Computed values

ordered PbZr0.5Ti0.5O3 [Pmm2] / PBE / theoretical band-gap energy 2.35 eV
Ge2Si [I-4m2] / rev-vdW-DF2 (remark: without LO-TO splitting) / highest-frequency Γ mode without LO–TO splitting 389 cm^-1
ScYSi2O7 [C2], C2 ordering, 100% unlike pairs / HSE06 / theoretical band-gap energy 6.70 eV
VMoS2Te2 [P3m1], +1.5% strain applied along the [1-100] axis / r2SCAN+D3(BJ) / net magnetization 0.16 μB per atom
VCsBr3 [P6_3/mmc], -3% (0001) biaxial strain / PBEsol / largest on-site spin moment 2.478 μB / total energy per atom referenced to zero strain 7.665 meV/atom / avg. in-plane stress (+ = tension) -1.390 GPa [observed: unstrained VCsBr3 (CsNiCl3 type, P63/mmc): ordered moment 1.87 μB (for V, neutron diffraction)]
ordered TiPtSi0.5Ge0.5 [P-4m2] / PBE / theoretical band-gap energy 0.87 eV
ordered Hf0.5Zr0.5O2 [P2_1] / PBE / a-axis length 5.165 Å / lattice parameter b 5.218 Å / unit-cell edge length c 5.351 Å / density ρ 7.795 g/cm^3 / mean NN distance 2.088 Å / β angle of the conventional unit cell 99.66 deg
Pt4Mn4Ba3 [Cmcm] / PBE / a-axis length 11.17 Å / lattice parameter b 8.178 Å / unit-cell edge length c 11.64 Å